monoclinic Zr<sub>6</sub>AlC<sub>4</sub> [P2<sub>1</sub>/m, No. 11], Cd-for-Al substitution, 1/4 substitution by r2SCAN+SOC → electronic DOS in a window of about ±0.4 eV centered on the Fermi energy 0.349 states/eV per atom
wolframite-type ZnWO<sub>4</sub>, Sc-for-Zn substitution, doped with 25% scandium by r²SCAN → lattice parameter along the a axis 4.712 Å, lattice constant b 5.697 Å, cell length c 4.971 Å, ⟨d⟩ from the doped site to its 6 NNs 2.108 Å, per-atom volume change ΔV/V<sub>0</sub> 1.483 %
EuFe2Si2 [I4/mmm], (101) surface, 10.9 Å film by HSE06 (remark: doubtful: it includes the strain energy of another functional's geometry) → surface formation energy 1.18 J m⁻²
tetragonal MoPd<sub>5</sub>Ag<sub>2</sub> [I4/mmm, No. 139] by r2SCAN+SOC → electronic DOS in a window of about ±0.4 eV centered on the Fermi energy 0.694 states/eV per atom